r2SCAN+rVV10 predicts that SrInF5 (space group C2/c) has a magnetic moment of 0.0 μB per atom.

DFT (r2SCAN) gives Ni2Pd4As3 (space group Amm2) a magnetic moment of 0.0 μB per atom.

r2SCAN+rVV10 gives La4P3Se (space group Cmmm) a magnetic moment of 0.0 μB per atom.

DFT (r2SCAN) predicts that Zr3CoGa3 (space group Cmcm) has a magnetic moment of 0.0 μB per atom.

DFT (r2SCAN) gives Ba6MgHf(BO3)6 (space group R-3) a magnetic moment of 0.0 μB per atom.

DFT (r2SCAN) predicts that Ba2BiIrO6 (space group R-3) has a magnetic moment of 0.0 μB per atom.

r2SCAN+U gives CsCr3O8 (space group Pnma) a magnetic moment of 0.0 μB per atom.

DFT (r2SCAN) predicts that PuCu4Ga (space group Cmmm) has a magnetic moment of 0.9 μB per atom.

DFT (r2SCAN) gives Ca7GaIr16O48 (space group Cm) a magnetic moment of 0.0 μB per atom.

DFT (r2SCAN) predicts that Ba2InO3Cl (space group P4/nmm) has a magnetic moment of 0.0 μB per atom.

DFT (PBEsol) gives Hf4ZrN5 (space group I4/m) a magnetic moment of 0.0 μB per atom.

DFT (PBEsol) predicts that TaNiAs (space group Pnma) has a magnetic moment of 0.0 μB per atom.

r2SCAN+U predicts that Ni7O8 (space group Fm-3m) has a magnetic moment of 0.0 μB per atom.

DFT (LDA) predicts that Ta5Mo (space group P4/mmm) has a magnetic moment of 0.0 μB per atom.

r2SCAN+rVV10 gives In36ReTe18Se17 (space group P3m1) (remark: the magnetic order is undecided) a magnetic moment of 0.0 μB per atom.

DFT (r2SCAN) gives Cd4TeS3 (space group P-43m) a magnetic moment of 0.0 μB per atom.